Computed values

At the r2SCAN level, In8 Ir4 Sr1 (space group I4/mmm, #139) shows a CIE L* of 73, an a* value of 2, a CIELAB b* (+ yellow, − blue) of 10 and a C* of 10.